Calculated properties

| Compound | System | Functional | Remark | Result |
|---|---|---|---|---|
| a-C:H with 36 at.% H (modeled as C96H54) | reaction C=C + NH3 → C(NH2)-CH of one molecule with one C=C bond, minimum from a search over such bonds | r²SCAN on r²SCAN+rVV10 geometries | the same calculation in r2SCAN+rVV10 missed its lab check on reaction energies; the glass is a bond-switching model | product-state energy with the free molecule plus empty glass as the zero of energy (negative = more stable) -0.80 eV |
| transition state of the gas-phase protolysis MoCp2Cl2 + HI → MoCpCl2I + CpH | 2-step reaction in the singlet state, step 2 | ωB97X-D3(BJ) | - | magnitude of the imaginary wavenumber 37 cm^-1; Hirshfeld charge of the first reactant fragment 0.58 e |
| second transition state in the aqueous cleavage of the Si-N bond of Si(SiH3)2(NH2)-NHSiH3 (a cluster model of silicon-rich nitride) by HF2⁻ | 3 further explicit waters, etchant at 1 mol/L, associative path; at this point: Si-F forms | ωB97M-V/SMD//B3LYP-D4 | - | Si(central)–N(leaving) Wiberg index 0.65; IAO-derived charge of the silicon center 1.07 e; charge of the departing N atom in the intrinsic atomic orbital basis -1.16 e; Wiberg index for the partially formed Si-F bond 0.20 |
| Si0.5Ge0.5(100)-(2×1), with one H on each dimer atom, then modified (H replaced by F: 4.9 per nm²) | recoil ejection of F from the surface, kick along the outward normal to the F atom, which has 1 F-Si bond to the surface and is outermost, 1.22 nm² cell at 0 K | r²SCAN | - | d(F–Si) for the bond to the surface before the kick 1.58 Å; Bader partial charge on the recoil fluorine atom before it is kicked -0.84 e |